TaMn4Ru (F-43m) by GGA-PBEsol → lowest zone-centre optic mode frequency (negative when imaginary) 110.2 cm⁻¹
Cs2NaGaH6 (Fm-3m), on the lattice of Cs2NaInH6 by LDA → lowest zone-centre optic mode frequency (negative when imaginary) 73.36 cm⁻¹, optical birefringence (extraordinary minus ordinary) 0.000
Sc2RuPt (P4/mmm) by vdW-DF3-opt1 → lowest zone-centre optic mode frequency (negative when imaginary) 124.5 cm⁻¹
Ca5B3O9F (Cm), at 2 GPa by GGA-PBEsol → lowest zone-centre optic mode frequency (negative when imaginary) 27.34 cm⁻¹, average high-frequency dielectric constant 3.007, polarization-averaged long-wavelength refractive index 1.734
HfZrTiTe6 (P3m1) by rVV10 → lowest zone-centre optic mode frequency (negative when imaginary) 20.10 cm⁻¹
Cd2Zn5Te7 (R3m) by Stillinger-Weber (force field) → lowest zone-centre optic mode frequency (negative when imaginary) 22.23 cm⁻¹
MnZn2CoSe4 (P-42m), +1.5% uniaxial strain along [001] by HSE03 → lowest zone-centre optic mode frequency (negative when imaginary) 64.62 cm⁻¹
BaCu4As2 (Cmmm), at 15 GPa by GGA-PBEsol → lowest zone-centre optic mode frequency (negative when imaginary) 49.88 cm⁻¹